With r2SCAN+rVV10, we obtain for magnesium replacing manganese in CsMnTe2 (P-1, #2) (1 in 8) (remark: doubtful: the moment doesn't fit the electron count, so bands are partly filled on this k-mesh) a total spin magnetic moment of the cell of 3.167 μ_B and a maximum local spin moment of 4.066 μ_B.
Calculations on tungsten replacing yttrium in y-YPS (1 in 8) with optB88-vdW yield a total spin magnetic moment of the cell of 3 μ_B and a maximum local spin moment of 2.451 μ_B.
With HSE12s, we obtain for the neutral selenium self-interstitial in V4AlSe8 (F-43m, #216) (26-atom cell) a total spin magnetic moment of the cell of 14 μ_B and a maximum local spin moment of 1.993 μ_B.
With LDA, we obtain for Fe substituting for Te (site 1 of 5) in Ga7Te10 (R32) (1 in 20) a total spin magnetic moment of the cell of 2 μ_B and a maximum local spin moment of 2.247 μ_B.
With optB88-vdW, we obtain for manganese replacing iron in sodium ferrite (NaFeO2) (Pc, #7) (1 in 8) a total spin magnetic moment of the cell of 1 μ_B and a maximum local spin moment of 3.602 μ_B.
Calculations on Cu substituting for Zn in RbNaZnS2 (C2/c) (1 in 6) with GGA-PBEsol yield a total spin magnetic moment of the cell of 1 μ_B and a maximum local spin moment of 0.345 μ_B.
With r2SCAN+D3(BJ), we obtain for oxygen replacing nitrogen (next to 3 Al and 1 Sc) in ScGaAlN3 (P63mc, #186) (1 in 18) (remark: doubtful: the moment doesn't fit the electron count, so bands are partly filled on this k-mesh) a total spin magnetic moment of the cell of 0.789 μ_B and a maximum local spin moment of 0.108 μ_B.
With r2SCANh, we obtain for a neutral silver vacancy in Rb5AgSb2 (R-3m, #166) (32-atom cell) a total spin magnetic moment of the cell of 1 μ_B and a maximum local spin moment of 0.267 μ_B.
Calculations on Pb substituting for Al (site 2 of 5) in GaAl5As4Sb2 (P3m1) (1 in 20) with HSE (remark: doubtful) yield a total spin magnetic moment of the cell of 0.000 μ_B and a maximum local spin moment of 0.000 μ_B.
Calculations on Co substituting for Cu in SrCuBi (P63/mmc) (1 in 8) with GGA-PBEsol (remark: doubtful: the cell isn't fully relaxed) yield a total spin magnetic moment of the cell of 1.432 μ_B and a maximum local spin moment of 1.302 μ_B.
Calculations on vanadium replacing chromium in Cr2InS4 (I41/amd, #141) (1 in 8) with HSE yield a total spin magnetic moment of the cell of 26.32 μ_B and a maximum local spin moment of 3.347 μ_B.
With r2SCAN+rVV10, we obtain for Ru substituting for Ir (4-fold site) in Sc2VIr5B2 (P4/mbm) (1 in 20) (remark: doubtful) a total spin magnetic moment of the cell of 6.358 μ_B.